Calculated properties

| formula | symmetry | case | method | remark | result |
|---|---|---|---|---|---|
| W(C6H6)⁻ formation through loss of neutral C6H6 in DEA to gaseous W(C6H6)2 | - | - | PBE0-D3(BJ)//ωB97X-D3(BJ) | not checked against measurements; a ground state's spin is unsure | thermochemical threshold energy at 0 K 3.25 eV |
| a free-standing (100) film of 6 cation layers cut from θ (C2/m) Al2O3 | - | indexed on a 11.8 × 2.9 × 5.6 Å cell, 2×1 cell, with 2 × (O replaced by NH) on each face per 33 Å² cell | LDA on r²SCAN+rVV10 geometries | not checked against measurements | surface energy (mean of both faces, relative to the crystal and free NH3 and H2O at 0 K) 1.89 J/m²; energy relative to the bulk α (corundum, R-3c) phase and free NH3 and H2O at 0 K 447.4 meV per cation; energy of the crystal that it was cut from relative to the bulk α (corundum, R-3c) phase 127.8 meV per cation; energy change from the bare film (per O replaced by NH, taking up NH3 and giving off H2O, negative if favorable) 0.989 eV |
| reaction cyclo[CH2CH2CH2CH2CH]* → cyclo[CH2CH2CH2CHCH]* + H* on Si-terminated ZrSi2(021) (axes c < a < b) | - | - | rev-vdW-DF2 | - | C-H distance in the transition state (breaking bond) 1.83 Å; magnitude of the transition state's imaginary frequency (rigid slab) 461 cm-1; net Bader charge on the adsorbate in the transition state -1.32 e; zero-point correction to the forward barrier -0.20 eV |
| a-SiO2 surface at a coverage of 4.1 OH/nm² | - | band of the O-H stretch of hydrogen-bonded OH bonded to Si (the lower in wavenumber of 2 such; one mode per cell) at the reacting site before the step O-H* + O-SiH3* → (O)2SiH2* + H2 (earlier: SiH3(NiPr2) binds at O-H and loses NiPr2 as HNiPr2), 1.5 nm² per periodic cell | rev-vdW-DF2 | not checked against measurements; one small patch, and a learned potential made the glass | infrared intensity (per cell, field normal to the surface) 0.0 km/mol |
| N occupying the oxygen site in a-Ga2O3 | - | O site, d(Ga–O) = 1.81, 1.87, 1.92 Å in the defect-free cell | HSE06 (relaxed in HSE06) | a learned potential made the glass; not checked against measurements, and a related check on crystals missed; one site in one model | effective correlation energy U -0.06 eV |
| Al(Me-amd)I2 adsorbed on Al/Sc-terminated Al3Sc(111) | - | Me-amd: N,N'-dimethylacetamidinate | detailed balance with unit sticking on r²SCAN+rVV10//rev-vdW-DF2 | the same calculation in rev-vdW-DF2 missed its lab check on binding energies; an adsorbate has partly split; some starts fell apart, so it may be short-lived | log10 of the desorption rate constant in s⁻¹ (200 °C) -1.9; log10 of the desorption rate constant in s⁻¹ (300 °C) 1.8; log10 of the desorption rate constant in s⁻¹ (400 °C) 4.3 |
| electron-impact fragmentation of Si(SiH3)Cl2 gas into the cation Si(SiH3)Cl⁺ and the atomic anion Cl⁻ | - | - | CCSD(T)//ωB97X-D3(BJ) | not checked against measurements | thermochemical threshold energy at 0 K 8.17 eV |
| gas-phase reaction Hf(NHtBu)(NMe2)3 → Hf(NMe2)3 + NHtBu | - | - | CCSD(T)//PBE0-D3(BJ) | not checked against measurements | bond dissociation enthalpy at 298 K 427.9 kJ/mol |
| Al(N(CH3)2)2(Me-amd)* → Al(N(CH3)2)(Me-amd)* + N(CH3)2* on the Al/Ni-terminated NiAl(110) surface | - | Me-amd: N,N'-dimethylacetamidinate | rev-vdW-DF2 | this method missed its lab check | activation barrier from the adsorbed reactant 0.33 eV; energy of the transition state relative to the gas-phase reactant -1.98 eV |
| Si-terminated C54 TiSi2(010) with a flat, clean surface | - | cut with its top layer 0.62 Å above the next (Si) layer, primitive surface cell, with a the shortest axis and c the longest | r2SCAN | - | relaxation of the top interlayer spacing (negative if it contracts) -36.4 % |
| YPd | No. 63 | (010) surface orientation, in-plane transport direction orthogonal to [100], no grain boundaries, purely diffuse surface scattering | r²SCAN + a Boltzmann size-effect model | not checked against measurements; its bulk resistivity comes from a calculation that missed its lab check | thin-film resistivity at 295 K (5 nm thick) 17.9 μΩ cm; thin-film resistivity at 295 K (10 nm thick) 14.6 μΩ cm; thin-film resistivity at 295 K (20 nm thick) 12.6 μΩ cm |
| H-covered Si(001)-(2×1) with unrebonded SB step edges, apart from the reacting sites | - | reaction SnH4(g) → SnH3* + H* (dissociative adsorption) at two neighbouring atoms of a step's edge (bare Si and bare Si), in-plane supercell area 4.73 nm² | r²SCAN+rVV10 | its electronic state is in doubt | zero-point correction to the activation barrier (from the adsorbed state) -0.04 eV; zero-point correction to the transition-state energy (relative to the separated reactants) -0.02 eV |